| crystal | system | theory | remark | result |
|---|---|---|---|---|
| monoclinic hafnia | interstitial copper, charge +1, no free-carrier scattering, averaged over directions | r2SCAN + T-matrix and Boltzmann transport | this method missed its lab check on dopants that give free carriers; the defect's scattering is probably a little low; the host's anharmonic force constants fit less well than usual | lattice thermal conductivity at room temperature for a defect concentration of 1 × 10¹⁷ cm⁻³ 13.0 W/(m·K); lattice thermal conductivity at room temperature for a defect concentration of 1 × 10¹⁸ cm⁻³ 13.0 W/(m·K); k_L (300 K, defect conc. 1e19 cm⁻³) 12.8 W/(m·K); κ_L at room temperature with 1 × 10²⁰ defects/cm³ 11.3 W/(m·K); 300 K lattice thermal conductivity at a defect density of 1E21 cm-3 6.88 W/(m·K) |
| aluminum nitride | zirconium substitutional on aluminum, charge -1, spin 1, about C3v symmetry, nucleus: N with 3 Al at 1.85 Å and 1 Zr at 2.34 Å, 2.34 Å from the atom with the most spin | PBEsol on HSE06 geometries | - | ¹⁴N Fermi contact hyperfine constant -2.01 MHz; dipolar hyperfine coupling T of ¹⁴N (A∥ = A_iso + 2T) -0.48 MHz; e²Qq/h (¹⁴N) 0.02 MHz; spin density integrated over the atom's Voronoi cell 0.068 electrons |